LAK ΔSCF on r2SCAN geometries predicts that an O atom (of a hydroxyl; neighbours Zn at 2.07 Å (which has 4 O), In at 2.16 Å (5 O), In at 2.20 Å (6 O); H at 0.966 Å; 0.97 Å from the defect) at interstitial H (charge +1; as a hydroxyl; nearest metals Zn at 2.5 Å, Zn at 2.6 Å, In at 2.6 Å, In at 2.6 Å and Zn at 2.8 Å) in amorphous oxide of In and Zn in the atomic ratio 1:2 (remark: a learned potential made the glass; without the cell's charged background, about 0.2 eV higher per unit of positive charge) has a ΔBE(O 1s) relative to the O mean in the defect-free film of 2.52 eV.

r2SCAN ΔSCF on HSE06 geometries gives an O atom (bonded to 1 Si at 1.68 Å and 2 Al at 1.81 to 1.88 Å; 5.0 Å into the amorphous Al2SiO5 from the interface at the N face (000-1) of GaN) in a stack of Al2SiO5-on-GaN heterostructure with (0001) substrate orientation (remark: atoms' shifts narrowly missed their lab check; one small model of the interface) an O 1s chemical shift from the average binding energy in the bulk-like region of the amorphous Al2SiO5 of 0.61 eV.

HSE06 ΔSCF on r2SCAN geometries predicts that the O atom (of those within 4 Å) whose 1s level changes most at an O vacancy holding one H (charge +1) in amorphous oxide of Ga and Zn in the atomic ratio 2:1 (remark: not checked against measurements; a learned potential made the glass; without the cell's charged background, about 0.2 eV higher per unit of positive charge; some sites include a lasting rearrangement of the glass) has a mean O 1s core-level binding-energy shift over 6 sites (relative to the O mean in the defect-free film) of 0.40 eV, an O 1s core-level shift (CLS) from the mean O 1s BE of the defect-free film, minimum across 6 sites of -0.69 eV and an O 1s core-level binding energy shift relative to the O average in the defect-free film (maximum over 6 sites) of 1.22 eV.

r2SCAN ΔSCF gives a titanium-for-hafnium substitution (Ti_Hf) in ordered Hf0.5Zr0.5O2 in #7 (polar orthorhombic phase, Hf and Zr in alternate (001) planes, charge 0, atom: O with 1 Ti at 1.87 Å, 1 Hf at 2.21 Å and 1 Zr at 2.26 Å, 1.9 Å from the defect) (remark: such values missed their lab check) an oxygen 1s core-electron binding energy minus its value at the same site in the defect-free lattice of 0.04 eV, an O 1s XPS chemical shift vs. the mean of all oxygen sites in the defect-free crystal of -0.18 eV, an initial-state term of ΔEB(O 1s) (defective minus perfect crystal, same site) of 0.38 eV and a final-state term of the O 1s CLS (referenced to the equivalent site in the defect-free bulk) of -0.34 eV.

r2SCAN ΔSCF gives a missing oxygen atom paired with a missing oxygen atom (V_O–V_O) in quartz (SiO2) in #154 (charge 0, atom: O with 2 Si at 1.61 Å, 5.3 Å from the defect) (remark: such values missed their lab check) an O 1s core-electron binding energy shift (ΔCEBE) relative to the pristine lattice of -0.08 eV, an O 1s initial-state CLS vs. defect-free bulk of -0.10 eV and a screening contribution to the O 1s binding-energy shift with respect to the pristine crystal of 0.02 eV.

HSE06 ΔSCF on r2SCAN+rVV10 geometries predicts that an O atom (in CH3O3S; bonded to S; accepting an H bond from O) of the adsorbed product of the step OH* + MeSO3H → O3SMe* + H2O on hydroxyl-covered monoclinic HfO2(-111) with OH densities of 2.3 nm⁻² (terminal) and 2.3 nm⁻² (bridging) (at a coverage of 0.76/nm²) (remark: not checked against measurements; the product may have lower forms) has a ΔEB(O 1s) vs. S-bound O in CH3SO3H(g) of -1.10 eV.

HSE06 ΔSCF predicts that an O atom (bonded to 2 Ge at 1.76 Å with an angle of 143°; 1.7 Å into the Ge from the interface) in a stack of GeO2 film on the Ge(001) substrate in model 2 (remark: atoms' shifts narrowly missed their lab check; one small model of the interface; includes this model's interface dipole) has an O 1s chemical shift from the average binding energy in the bulk-like region of the amorphous GeO2 of -1.20 eV.

LAK ΔSCF on r2SCAN geometries predicts that an O atom (neighbours Zn at 1.83 Å (which has 3 O), In at 2.15 Å (6 O), In at 2.20 Å (6 O)) in low-density amorphous structure of InGaZnO4 at 4.75 grams per cubic centimetre (defect-free, melt-quenched sample 8) (remark: not checked against measurements; a learned potential made the glass) has a ΔBE(O 1s) relative to the O mean in the defect-free film of -0.91 eV.